Be2N3P in #36, neutral nitrogen vacancy (VN)
functional: r2SCAN meta-GGA
total magnetic moment change ΔM upon vacancy formation: 1 μB